Q: What does LDA on r²SCAN+rVV10 geometries give for a free-standing (101) slab of tetragonal (P42/nmc) Hf0.5Zr0.5O2 with 4 cation layers (indexed on a 3.6 × 3.6 × 5.2 Å cell, Hf and Zr in alternate planes, bare) (remark: not checked against measurements)?
A: The surface energy per unit area (mean of both faces) is 1.44 J/m2, the ΔE_tot w.r.t. the bulk P21/c phase is 591.4 meV per cation, the energy of the uncleaved crystal above the bulk monoclinic phase (space group P21/c) is 84.7 meV per cation and the absolute vacuum-level difference between the two surfaces is 0.01 eV.

Q: What does r²SCAN+rVV10 give for a free-standing (-111) slab of monoclinic (P21/c) ZrO2 with 5 cation layers (in-plane lattice relaxed, with areas as cut, bare) (remark: not checked against measurements)?
A: The surface energy per unit area (mean of both faces) is 1.33 J/m2, the ΔE_tot w.r.t. the bulk P21/c phase is 369.3 meV per cation and the absolute vacuum-level difference between the two surfaces is 0.00 eV.